First-principles data

| compound | case | method | remark | result |
|---|---|---|---|---|
| chlorine interstitial defect in amorphous In-Ga-Zn oxide of metal composition In:Ga:Zn = 1:4:1 | Fermi energy at E_C, chemical potential set by ½Cl2 | DD-PBE0 | a learned potential made the glass; not checked against measurements | standard deviation over sites of the formation energy (charge -1) 0.45 eV |
| α-cristobalite SiO2(101) with 4.9 ≡Si-OH per nm² (one OH per surface Si bearing it) | etch step (*O)3SiF + F2(g) → (*O)2SiF2 + *OF (F2 breaking the Si-O back bond), A = 1.63 nm² per surface cell | ωB97M-V//r²SCAN+rVV10 | not checked against measurements | adsorption energy before reaction (negative if bound) -0.09 eV; reaction energy (from the separated reactants to the product) -1.30 eV |
| H-covered Si(001)-2×1, with its top two layers of Ge | reaction H* + H* → H2(g) (recombinative desorption) at the two atoms of one dimer (Ge-H and Ge-H), lateral cell area of 2.36 nm² | HSE06-D3(BJ)//r²SCAN+rVV10 | not checked against measurements; other bonds change too; the surface rearranged as it relaxed | reaction energy (to the separated products) 1.43 eV; reaction energy (to the adsorbed products, before desorption) 1.33 eV; desorption energy of the gaseous product 0.10 eV |
| MoH2(EtCp) adsorbed on Mo(110) | - | optB88-vdW//rev-vdW-DF2 | the same calculation in rev-vdW-DF2 missed its lab check | formation energy (against Mo(s), CH4(g) and H2(g)) 4.28 eV |